Computed values

the sublimation 1/2 Cd2(C12H28NP2Se2)2(Me)2(s) → CdC13H31NP2Se2(g) (C12H28NP2Se2 has SMILES CC(C)P(=[Se])(N=P([Se-])(C(C)C)C(C)C)C(C)C) (molecular crystal, space group P-1, 1 formula unit per primitive cell) was studied in r²SCAN+rVV10//rev-vdW-DF2 (remark: the same calculation in rev-vdW-DF2 missed its lab check on differences between like compounds), where its static sublimation energy without vibrational contributions equals 158.2 kJ mol⁻¹ and its sublimation enthalpy ΔH_sub at 298 K equals 154.0 kJ mol⁻¹.
Within HSE06//r²SCAN+rVV10, partially F-exchanged GaN(101̄0) (6.1 NH₂ per nm² replaced by F), originally with one NH₂ on each top Ga and one H on each top N (0.99 nm² cell) is found to have a highest occupied energy level in the top half of the slab with respect to vacuum of -8.67 eV and a lowest unoccupied eigenvalue of the upper half of the slab, aligned to the vacuum level of -4.83 eV.
adsorbed CH₃OH → adsorbed CH₂OH + adsorbed H on Ru(101̄5) bearing 2.4 Me-amd ligands per nm² (1.69 nm² cell, Me-amd: N,N'-dimethylacetamidinate) was studied in harmonic transition-state theory on RPBE//rev-vdW-DF2 (remark: the reactant is unbound in this method, so this means little), where its log10(kf/s⁻¹) at 200 °C equals 5.2, its log10(kf/s⁻¹) at 300 °C equals 6.4 and its log10(kf/s⁻¹) at 400 °C equals 7.3.
Within r²SCAN+rVV10, a single Y adatom on the Au(100) surface is found to have a dTS(ad–Au), shortest, lowest-barrier hop of 2.59 Å, a saddle-point height over the outermost atom of the clean surface, lowest-energy hopping path of 1.69 Å, a q_Bader(TS), lowest-barrier hop of 1.75 e and an abs(ms) of the adatom from Hirshfeld partitioning, saddle point of the lowest-barrier hop of 0.00 μ_B.
An ordered monolayer of the sulfonic acid C8H18O3S (R-SO3H → RSO3* + H*, R = octyl, H* on a surface anion) on clean RuO₂(110) surface was studied in r²SCAN+rVV10 on rev-vdW-DF2 geometries (remark: this kind of calculation missed its lab check; r2SCAN+rVV10's magnetism here may be an artefact; at one density or more, not every molecule is bonded to the surface; at one density or more, protons moved, so the layer isn't quite the equation's product; at one density or more, without spin, though the layer may be magnetic), where its coverage Γ of lowest E per molecule (tested at 2.55, 3.4 and 5.1) equals 2.55 molecules/nm².
the aqueous cleavage of the Si-Si bond of SiH2-Si on an edge of a ten-atom cage cut from silicon and capped with H, as on a (100) face (a cluster model of silicon) by HF2⁻ with NH4⁺ (3 further explicit waters, etchant at 1 mol/L, its parts already together, associative path) was studied in ωB97M-V/SMD//B3LYP-D4 (remark: this method missed its lab check; no saddle was found, so a constrained structure stands in for it), where its free energy of the Si–Si cleavage transition state TS2 at 25 °C relative to the reactants at infinite separation equals 100.8 kJ mol⁻¹.
a 4-atom Nb cluster on Si(111), with one CH3 on each top Si atom (lowest heaped or upright form) was studied in r²SCAN+rVV10, where its minimum intra-cluster Nb-Nb bond length equals 2.49 Å, its nearest-neighbour distance to surface H equals 2.42 Å, its cluster net charge from Bader analysis equals 0.33 e, its Hirshfeld net spin population N↑ − N↓ of the cluster equals 0.0 μ_B and its cluster–support adhesion energy, E_adh (gas-phase cluster fixed in the adsorbed geometry as reference, positive for binding) equals 0.83 eV.
Within ωB97X-V, the transition structure for RuH(C₆H₆)(CH₃) formation from Ru(C₆H₆) and CH₄ by gas-phase oxidative addition (singlet path, step 1 of 2) (remark: spin-contaminated) is found to have an imag. freq. (abs. value) of 158 1/cm, a sum of Hirshfeld charges on the atoms of the first reactant of -0.03 e and an absolute value of the total spin population summed over the first reactant's atoms of 0.00.
Cr on Si's site in Si2N2O in Cmc21 (charge +1, spin 1/2, about C1 symmetry, nucleus: Si with 1 O at 1.61 Å and 3 N at 1.71 to 1.77 Å, 3.02 Å from the atom with the most spin) was studied in DFT-HSE06 (remark: the isotropic part lacks core polarization), where its ²⁹Si isotropic hf coupling (Axx + Ayy + Azz)/3 equals -26.9 MHz and its anisotropic HF interaction constant b for ²⁹Si (defined by A∥ = a + 2b) equals -2.21 MHz.
Within DFT-HSE06, wurtzite AlN containing 8.33 at.% iron relative to total cations (stress-free, one quasi-random Al44Fe4N48 cell) (remark: this method missed its lab check) is found to have a computed band gap Eg (counting any defect levels) of 3.1 eV.
Within harmonic transition-state theory on r²SCAN+rVV10//rev-vdW-DF2, SiH₂Cl₂* → SiHCl₂* + H* on F-precovered, Si-terminated TaSi₂(101̄2) (15.7 F/nm²) (1.53 nm² cell) (remark: the same calculation in rev-vdW-DF2 missed its lab check on clean surfaces' barriers; the surface itself rearranges; the layer rearranges into a lower form than its reference; it may split as it lands; the layer has a lower arrangement that the search missed; counts from the reactant's rearranged layer; the search may have missed a lower arrangement of the layer; may include a further rebuilding of the surface) is found to have a log10(kf/s⁻¹) at 200 °C of -6.9, a log10(kf/s⁻¹) at 300 °C of -3.6 and a log10(kf/s⁻¹) at 400 °C of -1.3.
Al(CH₃)Cl₂ on Rh(100) was studied in rev-vdW-DF2 (remark: some starts fell apart, so it may be short-lived), where its adsorption-induced change in zero-point energy equals 0.01 eV, its Bader net charge Q_ads equals 0.23 e, its adsorbate-induced work function change, one adsorbate per 1.16 nm² equals -0.15 eV and its largest harmonic frequency of the adsorbed species equals 3024 1/cm.
a regular Si-O bond near the interface of SiO2 on 4H-SiC(11-20) (0.2 Å into the 4H-SiC from interface 1, total charge 0, reaction: Si-O + H2O → Si-OH + H-O) was studied in DFT-HSE06 (remark: one path at one site in one model; may include a change elsewhere in the stack; the products have a lower arrangement; not checked against measurements), where its EFS relative to neutral site + H₂O(g) equals 1.93 eV.
cleavage of adsorbed CH₂CNH into adsorbed CH₂CN and H on CoSi₂(110) was studied in non-spin-polarized r²SCAN+rVV10//rev-vdW-DF2 (remark: the same calculation in rev-vdW-DF2 missed its lab check; these minima needn't be the lowest), where its forward barrier height from the neighbouring reactant-side minimum to the transition state equals 1.343 eV and its Ea,rev from the local minimum directly following the TS equals 0.272 eV.
Within r²SCAN on HSE06 geometries, manganese replacing hafnium (MnHf) in ordered Hf₀.₅Zr₀.₅O₂ in Pc (polar orthorhombic phase, Hf and Zr in alternate (001) planes, charge -2, spin 5/2, about C1 symmetry, nucleus: O with 2 Zr at 1.97 to 2.07 Å and 1 Mn at 2.21 Å, 2.21 Å from the atom with the most spin, mean of 2 alike) (remark: the sign means little, as η is near 1) is found to have a ¹⁷O quadrupolar coupling constant CQ of 1.10 MHz.
Germanium replacing tellurium (GeTe) in zinc telluride (ZnTe) (charge -2, no free-carrier scattering) was studied in HSE06 (partly with r²SCAN force constants) + T-matrix and Boltzmann transport (remark: the same calculation in r2SCAN missed its lab check on dopants that give free carriers; the defect's scattering is probably a little low; the change in the bonds probably reaches beyond the atoms calculated), where its defect concentration for a 10% reduction in lattice thermal conductivity at 300 K equals 4.4e+19 cm⁻³ and its defect concentration for a 50% reduction in lattice thermal conductivity at 300 K equals 5.9e+20 cm⁻³.
Within transition-state theory with Eckart tunneling on ωB97M-V//ωB97X-D3(BJ), the gas-phase insertion TaH3Cp2 + SiF2 → TaH2(SiHF2)Cp2 (remark: this method missed its lab check on rates; overstated, as the saddle lies below the reactants; may be far slower at low pressure) is found to have a log10 k at 100 °C (high-pressure limit, k in cm³ molecule⁻¹ s⁻¹) of -14.1, a log10 k at 200 °C (high-pressure limit, k in cm³ molecule⁻¹ s⁻¹) of -14.3, a log10 k at 300 °C (high-pressure limit, k in cm³ molecule⁻¹ s⁻¹) of -14.4 and a log10 k at 400 °C (high-pressure limit, k in cm³ molecule⁻¹ s⁻¹) of -14.5.
The tungsten-carbon pair (WIn–CO) in bixbyite indium oxide (in its lowest form at each charge) was studied in DFT-HSE06 (remark: not checked against measurements), where its lowest (most negative or least positive) strain derivative of the formation energy among defect orientations, (001) biaxial tension, charge state +3, Fermi level at the valence band maximum equals -95 meV/%, its upper bound over defect orientations of the formation energy change per unit tensile biaxial strain in the (001) plane, charge +3, Fermi level at VBM equals -3 meV/%, its strain derivative of the defect formation energy for uniaxial stress along [110] (tensile strain positive), charge state +3, EF at the VBM, minimum over defect orientations equals -56 meV/% and its strain coefficient of the formation energy (tension positive) for uniaxial loading along [110] with free lateral relaxation, most positive over orientations, charge +3, Fermi level at EV equals 26 meV/%.
Within r²SCAN with a full core hole, an O atom (neighbours Zn at 1.93 Å (which has 5 O), Zn at 1.97 Å (4 O), Zn at 1.98 Å (4 O), Zn at 1.98 Å (4 O)) in amorphous indium zinc oxide with an atomic In:Zn ratio of 1:2 (defect-free, quenched sample 3, 1 eV broadening, energy scale calibrated to ZnO's measured peak) (remark: such values missed their lab check; a learned potential made the glass) is found to have a X-ray absorption onset E_onset at the O K edge (0.25 Mb criterion) of 532.09 eV, a center of mass of the O K-edge XAS spectrum between 528 and 548 eV of 539.16 eV, a location of the 1st of 5 maxima in the O K-edge absorption cross-section of 534.3 eV, an O K-edge absorption peak energy (2nd of 5 peaks) of 537.1 eV, a position of the 3rd of 5 oxygen K-edge X-ray absorption peaks of 542.5 eV and a 4th peak energy in O K-XANES (of 5 peaks) of 544.3 eV.
Within LAK ΔSCF on r²SCAN geometries, an O atom (of a hydroxyl; neighbours Zn at 2.01 Å (which has 4 O), Zn at 2.04 Å (4 O), Zn at 2.24 Å (5 O); H at 0.987 Å; 0.99 Å from the defect) at interstitial H (charge -1; as a hydroxyl; nearest metals Zn at 2.3 Å, Zn at 2.3 Å, Ga at 2.4 Å, Zn at 2.4 Å and Zn at 2.6 Å) in amorphous gallium zinc oxide with an atomic Ga:Zn ratio of 1:5 (remark: a learned potential made the glass; it may ionize in a larger cell; metals trap two of the electrons, and in HSE06 such forms are almost never as stable as charge +1; without the cell's charged background, about 0.2 eV higher per unit of positive charge) is found to have an O 1s BE shift vs. mean O BE of the defect-free film of 1.07 eV.
Within r²SCAN molecular dynamics, one impact of a neutral 25 eV F atom on free sheet of graphene (incident along the normal, aimed at a point 0.1 Å from the highest C atom, on a line that passes 0.10 Å from C at the top and 1.36 Å from C at the top, slab at 0 K, depths below the host's highest atom, negative above it) (remark: one trajectory, not a mean) is found to have a kinetic energy carried by the projectile 0.6 fs into the trajectory of 26.30 eV, a kinetic energy carried by the projectile 4.4 fs into the trajectory of 26.52 eV, a kinetic energy carried by the projectile 8.2 fs into the trajectory of 26.15 eV, a kinetic energy carried by the projectile 12.7 fs into the trajectory of 14.51 eV, a kinetic energy carried by the projectile 13.9 fs into the trajectory of 5.71 eV and a kinetic energy carried by the projectile 34.8 fs into the trajectory of 0.61 eV.
Within PBE0-D3(BJ)//ωB97X-D3(BJ), the gas-phase conversion of TaCl₄F to TaCl₃F₂ via protonolysis by HF with release of HCl (remark: the same calculation in ωB97M-V missed its lab check on transition metals' reaction enthalpies) is found to have an enthalpy change from reactants to products at 298 K of -30.5 kJ mol⁻¹.
Within HISS, the magnesium-boron pair (MgSi–BC) in 4H-silicon carbide in P6₃mc (on the hexagonal site of C and the hexagonal site of Si, net spin 0 μB at charge +3 and 1 μB at charge +2, in a metastable form at charge +2) (remark: it has rearranged away from the named sites; the same atoms are lower as another defect; one charge is never the lowest (negative U); such values missed their lab check) is found to have a structural relaxation energy of the q = +3 state from the atomic positions of the q = +2 state of 0.57 eV, a Huang–Rhys factor for lattice relaxation after the charge-state change +2 → +3, evaluated in charge state +3 of 11, an effective harmonic phonon energy of the q = +3 potential energy curve in the +3/+2 configuration coordinate diagram of 47 meV, a structural relaxation energy of the q = +2 state from the atomic positions of the q = +3 state of 0.54 eV, a Huang–Rhys factor for lattice relaxation after the charge-state change +3 → +2, evaluated in charge state +2 of 10 and an effective harmonic phonon energy of the q = +2 potential energy curve in the +3/+2 configuration coordinate diagram of 47 meV.
An O atom (bonded to 1 In, 1 Ga and 2 Zn; 2.47 Å from the defect) at an O vacancy holding one H (charge +1; as H on metal; the missing O was bonded to 2 Ga and 2 Zn; nearest metals Ga at 1.8 Å, Ga at 1.9 Å, Zn at 2.5 Å, Zn at 2.7 Å and Zn at 3.3 Å) in amorphous indium gallium zinc oxide with an atomic ratio of In:Ga:Zn = 1:1:4 was studied in LAK on r²SCAN geometries (remark: such values missed their lab check; a learned potential made the glass; includes a lasting rearrangement of the glass), where its ¹⁷O quadrupolar coupling constant C_Q equals -2.47 MHz.